Simulation summary

| Crystal | System | Theory | Remark | Result |
|---|---|---|---|---|
| clean copper (111) surface | reaction SiMe2(tBu)(NMe2) → SiMe2(tBu)* + NMe2* (SiMe2(tBu)(NMe2) = (tert-butyl)(dimethylamino)dimethylsilane), surface cell area 0.88 nm² | RPBE//r2SCAN+rVV10 | r2SCAN+rVV10 missed its lab check on barriers | energy barrier with respect to the adsorbed state 2.99 eV; apparent barrier (transition state vs. separated reactants) 3.46 eV |
| wurtzite AlN doped with 8.33% La on the cation sites | no applied stress, one SQS realization with cell contents Al44La4N48 | DFT-LDA | - | ε⊥(0) relative to c at fixed strain 9.85; ε33^S (static) 11.85 |
| non-crystalline InGaZnO4 formed by cooling at 270 kelvin per picosecond | O atom (bonded to 2 Ga and 1 Zn; 2.63 Å from the defect) at interstitial H (charge +1; as a hydroxyl; nearest metals Ga at 2.3 Å, Zn at 2.5 Å, Zn at 2.6 Å, Ga at 2.6 Å and Zn at 2.8 Å) | LAK on r2SCAN geometries | such values missed their lab check; a learned potential made the glass; includes a lasting rearrangement of the glass | ¹⁷O QCC (C_Q) 4.39 MHz |
| amorphous Al2O3 with 7.2 OH per nm² | MoCl5 adsorbed on a full inhibitor layer of ethanol (bound by EtOH + OH* → C2H5O* + H2O; 5.4 per nm²), less one molecule per cell,, 1.11 nm² cell | r2SCAN+rVV10 | not checked against measurements; one patch of a glass that a learned potential made; the slab has a lower form | molecular adsorption energy (negative if bound) -0.94 eV |
| gaseous tBuCl | name: tert-butyl chloride | PBE0-D3(BJ)//ωB97X-D3(BJ) | not checked against measurements | adiabatic electron affinity (anion is a weakly bound complex of fragments) 0.37 eV; vertical detachment energy of the anion (weakly bound fragments) 3.07 eV |
| Al0.25Ga0.75N(0001)–Al2O3 interface structure | Al atom (bonded to 3 N at 1.86 Å; 2.0 Å from the defect's centre; 6.0 Å into the Al0.25Ga0.75N from the interface at the Ga face (0001) of Al0.25Ga0.75N) at an N vacancy (charge +1; 6.1 Å into the Al0.25Ga0.75N from the interface at the N face (000-1) of Al0.25Ga0.75N) in a stack | HSE06 ΔSCF | atoms' shifts narrowly missed their lab check; one small model of the interface; the glass has partly ordered; the frozen core made Al's shifts 12% off in test molecules | defect-induced shift in the Al 2p binding energy of the same atom 0.87 eV |
| *CNH2 → *CNH + *H on the Al/Ir-terminated IrAl(110) facet | - | r2SCAN+rVV10//rev-vdW-DF2 | not checked against measurements | reaction energy for separately adsorbed reactants and products -0.16 eV |
| substitutional carbon on the silicon site in the vicinity of the polar-face 4H-SiC/SiO2 interface | in 4H-SiC, 3.2 Å from interface 1 on the Si face (0001) facing SiO2, bonded to 4 C | r2SCAN meta-GGA | one site in one model; shallow levels aren't counted | thermodynamically stable charge state over the entire 4H-SiC band gap 0.00 e |
| the reaction Ir(MeCp)* + O* → Ir* + cyclo[C(CH3)(O)CHCHCHCH]* on Ir(211) | - | harmonic transition-state theory on optB88-vdW//rev-vdW-DF2 | the same calculation in rev-vdW-DF2 missed its lab check on barriers; the saddle is only one stage's, and another may be higher; the barrier may be too low, as DFT didn't follow the whole path; DFT didn't follow the whole path | log10 of the forward rate constant in site⁻¹ s⁻¹ at 200 °C and unit coverages -21.3; log10 of the forward rate constant in site⁻¹ s⁻¹ at 300 °C and unit coverages -15.5; log10 of the forward rate constant in site⁻¹ s⁻¹ at 400 °C and unit coverages -11.4; base-10 logarithm of the per-site reverse rate constant in s⁻¹ at 300 °C and unit coverages -5.9 |
| Ti substituting for Si at the (101) twin boundary in C54 TiSi2 | substituting for Si 2.0 Å from the boundary plane, one antisite atom per 0.80 nm², with a the shortest axis and c the longest | r2SCAN meta-GGA | not checked against measurements | segregation energy relative to a substitutional site in bulk TiSi2 (negative = favorable segregation) -0.50 eV |
| Ru(0001)-(2×2) with 0.25 ML of O in hcp sites | surface Ru atom (bonded to O and 9 Ru, and to Cl of the adsorbate; 1.1 Å below the adsorbate-free surface's top heavy atom) beside reacted SiMe3Cl (split into C3H9Si (on O) and Cl (on Ru)), adsorption density 0.99 nm⁻² | r2SCAN ΔSCF on r2SCAN+rVV10 geometries | its lab check passed, but had no case like this; other products may be lower | binding energy of the Ru 3d5/2 photoemission line (zero at the Fermi level, calibrated using one measured line) 280.05 eV; Ru 3d5/2 relative binding energy (substrate line set to zero) 0.05 eV; initial-state term of ΔEB(Ru 3d5/2) relative to the substrate line 0.14 eV; final-state contribution to the Ru 3d5/2 core-level shift relative to the substrate peak -0.09 eV |
| Zr-alloyed SrTiO3 perovskite with 1 Zr on the Ti sublattice per 4 formula units | fully strained (001) film on LaNiO3, space group P4, axes apc ≤ bpc, single domain, T = 0 K, fixed strain | DFT (PBEsol) | the same calculation in r2SCAN+rVV10 missed its lab check; for one orientation of the dopants; the cell is polar, so this may be a frozen ferroelectric's response; r2SCAN+rVV10 missed a lab check of how strain shifts anatase's soft mode; omits the quantum motion that keeps real SrTiO3 non-polar | induced polarization along the film normal at E = 1 MV/cm (softer bias polarity) 4.10 μC/cm2; energy-storage density W at 1 MV/cm normal to the film in the softer sense 2.07 J/cm³ |